{"formula": "tetragonal chromium monoboride(1 1 0) surface", "case": "4.1 Å film", "xc": "DFT-r2SCAN", "electron work function [eV]": 5.06, "experiment": "CrB (Cmcm): work function = 3.03 eV (298 K)"}
{"formula": "Ag3In(11-20) surface", "sg": "P-6m2", "case": "7.7 Å film", "xc": "revPBE", "electron work function [eV]": 3.73}
{"formula": "hcp Ge", "sg": "P63/mmc", "case": "(0001) surface, 5.0 Å film", "xc": "PW91", "electron work function [eV]": 4.51, "experiment": "Ge (cubic, Fd-3m): work function = 4.8 eV (300 K)"}
{"formula": "AuCu2Sn(1 0 0) surface", "sg": "Ama2", "case": "4.4 Å film", "xc": "DFT-PBE", "electron work function [eV]": 4.49}
{"formula": "Co2PtAl", "sg": "Pmmm", "case": "(110) surface, 4.3 Å film", "xc": "DFT-PBE", "electron work function [eV]": 4.73}
{"formula": "GaAl5(1 0 0) surface", "sg": "C2/m", "case": "6.0 Å film", "xc": "DFT-r2SCAN", "electron work function [eV]": 4.46}
{"formula": "ZrTiN", "sg": "Pmn21", "case": "(100) surface, 7.9 Å film", "xc": "DFT-PBE", "electron work function [eV]": 3.08}
{"formula": "half-Heusler hafnium nickel tin(1 1 0) surface", "case": "8.6 Å film", "xc": "DFT-PBE", "electron work function [eV]": 4.16}
{"formula": "PdAuSn8(0 1 0) surface", "sg": "C222", "case": "11.7 Å film", "xc": "DFT-PBE", "electron work function [eV]": 4.01}
{"formula": "elemental silver(1 1 1) surface", "case": "12.0 Å film", "xc": "r2SCAN+D3(BJ)", "electron work function [eV]": 4.46, "experiment": "work function = 4.6 eV (single crystal, (111) face, UPS secondary electron cutoff)"}
{"formula": "L10 NiCu(1 1 0) surface", "sg": "P4/mmm", "case": "3.5 Å film", "xc": "DFT-PBE", "electron work function [eV]": 4.91}
{"formula": "PdAuSn2", "case": "(10-10) slab, about 15 Å thick", "xc": "DFT-r2SCAN", "electron work function [eV]": 4.38}
{"formula": "PdNiGe2(0 1 0) surface", "sg": "Pmn2_1", "case": "16.7 Å film", "xc": "optB86b-vdW", "electron work function [eV]": 4.76}
{"formula": "HfSeTe", "sg": "P-3m1", "case": "sheet, 2 layers", "xc": "DFT-PBE", "electron work function [eV]": 4.73}
{"formula": "WNb", "case": "(100) film, about 10 Å thick, with Ta for the outermost Nb", "xc": "DFT-PBE", "electron work function [eV]": 3.97}
{"formula": "PdNiInSb", "case": "(100) slab, about 7 Å thick (on the ordered crystal's own axes), with Au for the outermost In", "xc": "DFT-r2SCAN", "electron work function [eV]": 4.61}